DFT results

Bi5 Sr8 Zn1 (I-4, #82), H_i⁰, 28-atom host supercell by r2SCAN+SOC → density of states within about 0.4 eV of the Fermi level 0.334 states/eV per atom
Ba4 Cu1 Ir1 Zn2 (P-6m2, #187), V_Cu⁰, 32-atom host supercell by DFT (PBEsol) → density of states within about 0.4 eV of the Fermi level 0.802 states/eV per atom
B2 Ca1 Nb1 O6 (R-3, #148), V_B⁰, 40-atom host supercell by r2SCAN meta-GGA → density of states within about 0.4 eV of the Fermi level 0.383 states/eV per atom
NbRh (P2/m) by r2SCAN meta-GGA → density of states within about 0.4 eV of the Fermi level 0.926 states/eV per atom
Au4 Sb11 Se12 Si1 (Cm, #8) by DFT (PBEsol) → density of states within about 0.4 eV of the Fermi level 0.345 states/eV per atom
ordered TiS0.5Te1.5 (Pm, #6), Bi_Te (site 2 of 3), 1 out of 12 by MS-PBEl → density of states within about 0.4 eV of the Fermi level 0.430 states/eV per atom
As1 Fe2 P1 Sr1 (I4mm, #107), V_Fe⁰, 25-atom host supercell by MS-B86bl → density of states within about 0.4 eV of the Fermi level 0.664 states/eV per atom
Ir1 Ru1 Sc1 Ta1 (F-43m, #216), Ru_Sc⁰, 32-atom host supercell by OFR2 → density of states within about 0.4 eV of the Fermi level 0.686 states/eV per atom
V3Co (Pm-3n) by DFT-LDA → density of states within about 0.4 eV of the Fermi level 1.054 states/eV per atom
Ir9 Nb2 Ru1 (P4/mmm, #123) by r2SCAN meta-GGA → density of states within about 0.4 eV of the Fermi level 0.689 states/eV per atom
Nb1 Pd1 Si1 (Pnma, #62) by r2SCAN+SOC → density of states within about 0.4 eV of the Fermi level 0.528 states/eV per atom
Cu3 Ga2 Sc1 (P63/mmc, #194) by DFT (PBEsol) → density of states within about 0.4 eV of the Fermi level 0.382 states/eV per atom
TaV2 Laves phase (Fd-3m, #227), In_V, 1 out of 16 by OFR2 → density of states within about 0.4 eV of the Fermi level 0.985 states/eV per atom
YNbN2 (Pnma) by r2SCAN meta-GGA → density of states within about 0.4 eV of the Fermi level 0.260 states/eV per atom
dicobalt phosphide (Co2P) (P-62m, #189) by HSE06 hybrid DFT → density of states within about 0.4 eV of the Fermi level 0.196 states/eV per atom, spin polarisation near the Fermi level 17.97 %, largest spin moment on one atom 1.803 μB
Bi1 Cu1 Ge1 Y2 (P63/mmc, #194), Bi_Cu⁰, 30-atom host supercell by r2SCAN meta-GGA → density of states within about 0.4 eV of the Fermi level 0.275 states/eV per atom